D022 TiAl3 (space group I4/mmm)
functional: r2SCAN meta-GGA
volume: 16 Å³/atom